Calculated properties

η-Hf3N2 (R-3m)
functional: DFT (r2SCAN)
ρ<sub>calc</sub>: 13.50 g/cm^3
atomization energy per atom: 7.34 eV/atom
DOS at E<sub>F</sub>: 0.251 per eV per atom

titanium arsenide TiAs (P6<sub>3</sub>/mmc, No. 194)
functional: r2SCAN+rVV10
ρ<sub>calc</sub>: 5.96 g/cm^3
decomposition energy (negative if stable): -148 meV/atom
atomization energy per atom: 5.07 eV/atom
DOS at E<sub>F</sub>: 0.45 per eV per atom

GaPSe<sub>2</sub>S<sub>2</sub> (P222, No. 16)
functional: r2SCAN+rVV10
ρ<sub>calc</sub>: 3.34 g/cm^3
decomposition energy (negative if stable): 54 meV/atom
atomization energy per atom: 3.40 eV/atom

titanium tin oxide TiSn<sub>4</sub>O<sub>10</sub> (P-1, No. 2)
functional: DFT (r2SCAN)
ρ<sub>calc</sub>: 6.42 g/cm^3
decomposition energy (negative if stable): 21 meV/atom
atomization energy per atom: 5.18 eV/atom

Hf<sub>5</sub>Si<sub>3</sub>N (P6<sub>3</sub>/mcm, No. 193)
functional: r2SCAN+rVV10
ρ<sub>calc</sub>: 11.39 g/cm^3
decomposition energy (negative if stable): -17 meV/atom
atomization energy per atom: 6.99 eV/atom
DOS at E<sub>F</sub>: 0.30 per eV per atom

Y-Tl compound Y<sub>5</sub>Tl<sub>3</sub> (P6<sub>3</sub>/mcm, No. 193)
functional: r2SCAN+rVV10
ρ<sub>calc</sub>: 7.60 g/cm^3
decomposition energy (negative if stable): 12 meV/atom
atomization energy per atom: 4.08 eV/atom
DOS at E<sub>F</sub>: 1.07 per eV per atom

copper beryllium gallium telluride CuBe<sub>2</sub>GaTe<sub>4</sub> (I-42m, No. 121)
functional: r2SCAN+rVV10
ρ<sub>calc</sub>: 5.56 g/cm^3
decomposition energy (negative if stable): 17 meV/atom
atomization energy per atom: 3.48 eV/atom

Zr-Rh-Zn compound ZrRh<sub>3</sub>Zn<sub>2</sub> (P-3m1, No. 164)
functional: DFT (r2SCAN)
ρ<sub>calc</sub>: 10.04 g/cm^3
decomposition energy (negative if stable): 8 meV/atom
atomization energy per atom: 4.89 eV/atom
DOS at E<sub>F</sub>: 0.28 per eV per atom

K2CdGeTe4 (I-42m)
functional: DFT (r2SCAN)
ρ<sub>calc</sub>: 4.72 g/cm^3
decomposition energy (negative if stable): -14 meV/atom
atomization energy per atom: 2.70 eV/atom

DyPd2Ga (Pnma)
functional: DFT (r2SCAN)
ρ<sub>calc</sub>: 10.21 g/cm^3
decomposition energy (negative if stable): -18 meV/atom
DOS at E<sub>F</sub>: 0.54 per eV per atom

hafnium vanadium fluoride HfVF<sub>6</sub> (Fm-3m, No. 225)
functional: DFT (r2SCAN)
ρ<sub>calc</sub>: 4.25 g/cm^3
decomposition energy (negative if stable): 0 meV/atom
atomization energy per atom: 5.73 eV/atom

Sc2GeO2 (I4/mmm)
functional: r2SCAN+rVV10
ρ<sub>calc</sub>: 4.13 g/cm^3
decomposition energy (negative if stable): 251 meV/atom
atomization energy per atom: 6.24 eV/atom
DOS at E<sub>F</sub>: 0.24 per eV per atom

Ca-Cu-Sn compound Ca<sub>3</sub>Cu<sub>8</sub>Sn<sub>4</sub> (P6<sub>3</sub>mc, No. 186)
functional: DFT (r2SCAN)
ρ<sub>calc</sub>: 6.67 g/cm^3
decomposition energy (negative if stable): 5 meV/atom
atomization energy per atom: 3.67 eV/atom
DOS at E<sub>F</sub>: 0.37 per eV per atom

AgCuZnGeTe<sub>4</sub> (I-4, No. 82)
functional: r2SCAN+rVV10
ρ<sub>calc</sub>: 6.00 g/cm^3
decomposition energy (negative if stable): 25 meV/atom
atomization energy per atom: 3.06 eV/atom
DOS at E<sub>F</sub>: 0.04 per eV per atom

Cu7RuV8O32 (P1)
functional: HSE06+D3
ρ<sub>calc</sub>: 4.84 g/cm^3
decomposition energy (negative if stable): 160 meV/atom

FeSb3 (Im-3)
functional: DFT (r2SCAN)
ρ<sub>calc</sub>: 7.18 g/cm^3
decomposition energy (negative if stable): 49 meV/atom
atomization energy per atom: 3.03 eV/atom
DOS at E<sub>F</sub>: 0.16 per eV per atom

Hf3AsN (Cmcm)
functional: DFT (r2SCAN)
ρ<sub>calc</sub>: 12.97 g/cm^3
decomposition energy (negative if stable): -18 meV/atom
atomization energy per atom: 6.68 eV/atom
DOS at E<sub>F</sub>: 0.28 per eV per atom

cadmium indium tin arsenide CdIn<sub>2</sub>SnAs<sub>4</sub> (I-42m, No. 121)
functional: r2SCAN+rVV10
ρ<sub>calc</sub>: 5.63 g/cm^3
decomposition energy (negative if stable): 1 meV/atom
atomization energy per atom: 3.06 eV/atom
DOS at E<sub>F</sub>: 0.00 per eV per atom

Mg-Zr-Pt compound MgZrPt<sub>6</sub> (P4/mmm, No. 123)
functional: DFT (r2SCAN)
ρ<sub>calc</sub>: 17.01 g/cm^3
decomposition energy (negative if stable): -13 meV/atom
atomization energy per atom: 6.09 eV/atom
DOS at E<sub>F</sub>: 0.68 per eV per atom

AgAuCd2 (Fm-3m)
functional: DFT (r2SCAN)
ρ<sub>calc</sub>: 11.76 g/cm^3
decomposition energy (negative if stable): 2 meV/atom
atomization energy per atom: 2.26 eV/atom
DOS at E<sub>F</sub>: 0.25 per eV per atom

Mg<sub>2</sub>GeO<sub>4</sub> (P4<sub>1</sub>22, No. 91)
functional: DFT (r2SCAN)
ρ<sub>calc</sub>: 4.27 g/cm^3
atomization energy per atom: 5.21 eV/atom
measured: Mg2GeO4 (olivine, Pnma): density 4.029 g/cm³ (single crystal, 298 K)

Ni4Si (I4/m)
functional: DFT (r2SCAN)
ρ<sub>calc</sub>: 8.37 g/cm^3
decomposition energy (negative if stable): 57 meV/atom
atomization energy per atom: 4.95 eV/atom
DOS at E<sub>F</sub>: 0.88 per eV per atom

magnesium gallium nitride Mg<sub>3</sub>GaN (Pm-3m, No. 221)
functional: DFT (r2SCAN)
ρ<sub>calc</sub>: 3.37 g/cm^3
decomposition energy (negative if stable): 91 meV/atom
atomization energy per atom: 3.00 eV/atom
DOS at E<sub>F</sub>: 0.27 per eV per atom

ZnGeAsP (Cc)
functional: r2SCAN+rVV10
ρ<sub>calc</sub>: 4.84 g/cm^3
decomposition energy (negative if stable): 3 meV/atom
atomization energy per atom: 3.33 eV/atom